compound, system, functional, calculated band gap (at the transition state) [eV]
polar o-ZrO2 co-doped on the cation sublattice with Y (6.25%) and W (3.12%), "stress-free, single Zr29Y2WO64 special quasirandom structure, collective polarization reversal through the Pbcm intermediate with oxygen crossing the cation planes", HSE06 on r²SCAN+rVV10 geometries, 4.0